Simulation summary

Compound; Case; Method; Wiberg bond order between the central In and the leaving O; IAO partial charge of the central In [e]; IAO charge q(O) of the leaving atom [e]
second transition state for In–O bond cleavage in In(OH)2(H2O)-OIn(OH)2(H2O) (In2O3 cluster model) by HBr in aqueous solution; "3 further explicit waters, etchant at 1 mol/L, its parts already together, a path on which the metal first binds the new group; at this point: In-O breaks"; ωB97M-V/SMD//B3LYP-D4; 0.08; 1.40; -0.91